diamond cubic Si, point defect Rh$_{\mathrm{i}}$, charge +1, spin 1, about Td symmetry, nucleus: Si with 4 Si at 2.36 Å, 6.08 Å from the atom with the most spin, mean of 24 alike | DD-PBE0 on HSE06 geometries (remark: the isotropic part lacks core polarization) | isotropic ²⁹Si hyperfine coupling a: -0.56 MHz | axial ²⁹Si hyperfine coupling b (A∥ = a + 2b): -0.54 MHz
4H-SiC (P6$_{3}$mc), P$_{\mathrm{C}}$–O$_{\mathrm{i}}$ complex, 4H polytype, charge 0, spin 1/2, on the quasi-cubic site of C, about C1 symmetry, nucleus: Si with 4 C at 1.91 to 1.93 Å, 3.18 Å from the atom with the most spin | PBEsol on HSE06 geometries (remark: this charge is never the stable one; probably depends on the cell's size; sensitive to the k-mesh; the isotropic part lacks core polarization) | isotropic ²⁹Si hyperfine coupling a: -46.9 MHz | axial ²⁹Si hyperfine coupling b (A∥ = a + 2b): -0.23 MHz
low quartz (SiO$_{2}$), Ge$_{\mathrm{Si}}$–S$_{\mathrm{O}}$ complex, charge -1, spin 1/2, about C1 symmetry, nucleus: Si with 4 O at 1.58 to 1.63 Å, 3.22 Å from the atom with the most spin | HSE06 hybrid DFT (remark: a lower, rearranged state exists; the isotropic part lacks core polarization) | isotropic ²⁹Si hyperfine coupling a: -16.4 MHz | axial ²⁹Si hyperfine coupling b (A∥ = a + 2b): -0.85 MHz